HfO2: monoclinic HfO2 with 1 C and 2 F added, structure 3d142d
functional: PBEsol
energy from the start: -0.21 eV

Si: the Si(001) surface with 1 N and 1 H added, and 3 Si removed, structure ced2f1
functional: PBEsol
energy from the start: -0.42 eV

BN: monolayer hexagonal BN with 2 B removed, structure d6cfb2
functional: PBEsol
energy from the start: 1.44 eV

MgO: MgO with 3 N added, in charge state +1, structure 22235b
functional: PBEsol
energy from the start: 1.97 eV

Al2O3: the α-Al2O3(0001) surface with 1 C, 1 F, 1 O and 1 H added, structure 31df5c
functional: PBEsol
energy from the start: -0.47 eV